{"compound": "hydroxylated (001) surface of anatase TiO2 with 4.7 terminal OH groups per nm²", "system": "Si atom (in SiH3; bonded to 3 H, and to O of the surface) of the adsorbed product of the step O-H* + SiH3(NiPr2) → O-SiH3* + HNiPr2, adsorption density 0.78 nm⁻²", "method": "r2SCAN+rVV10", "remark": "the real surface's full reconstruction is left out; the product may have lower forms", "bonded Si–H distance [Å]": 1.48, "adsorbate–surface Si–O bond length [Å]": 1.66, "height above the topmost non-hydrogen atom of the adsorbate-free surface [Å]": 1.5}